Si–Mg–Al–O glass (25.8 at.% Si, 7.3 at.% Mg, 3.3 at.% Al and 63.7 at.% O) was studied in a learned potential, where its specific mass equals 2.363 g/cm^3, its number density n equals 70.878 atoms/nm³ and its ⟨CN_cation⟩ equals 4.143.

glassy Co0.74B0.19P0.07 was studied in r2SCAN (remark: a learned potential made the glass), where its specific mass equals 8.09 g/cm^3.

Al–Hf–O–N glass (22.4 at.% Al, 17.6 at.% Hf, 42 at.% O and 18 at.% N) was studied in r2SCAN+rVV10 (remark: a learned potential made the glass), where its gravimetric density equals 6.631 g/cm^3, its modulus of elasticity equals 162.936 GPa, its ⟨CN_cation⟩ equals 5.112, its bond length averaged over all bonds equals 1.990 Å and its formation energy equals -2.807 eV/atom.

Within r2SCAN+rVV10, Si–Al–O–N glass (27.2 at.% Si, 9.1 at.% Al, 55.5 at.% O and 8.3 at.% N) (remark: a learned potential made the glass) is found to have a gravimetric density of 2.447 g/cm^3, a modulus of elasticity of 95.093 GPa, a ⟨CN_cation⟩ of 4.009, a bond length averaged over all bonds of 1.673 Å and a formation energy of -2.694 eV/atom.

amorphous La36Ge9Te55 oxide was studied in r2SCAN+rVV10 (remark: a learned potential made the glass), where its gravimetric density equals 5.531 g/cm^3, its modulus of elasticity equals 47.071 GPa, its ⟨CN_cation⟩ equals 5.123, its bond length averaged over all bonds equals 2.241 Å and its formation energy equals -2.100 eV/atom.

Al–Te–O glass (4.4 at.% Al, 29.6 at.% Te and 65.9 at.% O) was studied in r2SCAN+rVV10 (remark: a learned potential made the glass), where its gravimetric density equals 5.383 g/cm^3, its modulus of elasticity equals 50.609 GPa, its ⟨CN_cation⟩ equals 4.074, its bond length averaged over all bonds equals 1.935 Å and its formation energy equals -1.318 eV/atom.

Within a learned potential, Al–Si–O glass (26.4 at.% Al, 11.3 at.% Si and 62.3 at.% O) is found to have a specific mass of 2.702 g/cm^3, a number density n of 80.268 atoms/nm³ and a ⟨CN_cation⟩ of 4.287.

Ga–Sn–Zn–O glass (20.2 at.% Ga, 13.7 at.% Sn, 4.2 at.% Zn and 61.9 at.% O) was studied in r2SCAN+rVV10 (remark: a learned potential made the glass), where its gravimetric density equals 5.907 g/cm^3, its modulus of elasticity equals 126.581 GPa, its ⟨CN_cation⟩ equals 5.106, its bond length averaged over all bonds equals 1.982 Å and its formation energy equals -1.855 eV/atom.

Within a learned potential, amorphous Si72Al17Y11 oxide is found to have a specific mass of 2.575 g/cm^3, a number density n of 68.924 atoms/nm³ and a ⟨CN_cation⟩ of 4.269.

Within r2SCAN+rVV10, amorphous Hf90Ba10 oxide (remark: a learned potential made the glass) is found to have a specific mass of 8.84 g/cm^3.

Sn–In–O glass (21.1 at.% Sn, 14.7 at.% In and 64.2 at.% O) was studied in r2SCAN+rVV10 (remark: a learned potential made the glass), where its specific mass equals 6.65 g/cm^3.

Within a learned potential, Si–La–Ti–O glass (20.5 at.% Si, 12 at.% La, 2.8 at.% Ti and 64.7 at.% O) is found to have a specific mass of 3.827 g/cm^3, a number density n of 67.514 atoms/nm³ and a ⟨CN_cation⟩ of 5.144.

Within r2SCAN+rVV10, SbTeSe glass (atomic ratio Sb:Te:Se = 35:30:35) (remark: a learned potential made the glass) is found to have a gravimetric density of 5.492 g/cm^3, a modulus of elasticity of 19.354 GPa, a bond length averaged over all bonds of 2.746 Å and a formation energy of -0.097 eV/atom.

Within r2SCAN+rVV10, amorphous Nb51Ti49 oxide (remark: a learned potential made the glass) is found to have a specific mass of 4.25 g/cm^3.

Within r2SCAN, FeNbB glass (atomic ratio Fe:Nb:B = 62:12:26) (remark: a learned potential made the glass) is found to have a specific mass of 7.42 g/cm^3.

Al–Si–P–O glass (20.8 at.% Al, 8.9 at.% Si, 6.1 at.% P and 64.2 at.% O) was studied in r2SCAN+rVV10 (remark: a learned potential made the glass), where its gravimetric density equals 2.651 g/cm^3, its modulus of elasticity equals 92.695 GPa, its ⟨CN_cation⟩ equals 4.243, its bond length averaged over all bonds equals 1.710 Å and its formation energy equals -2.971 eV/atom.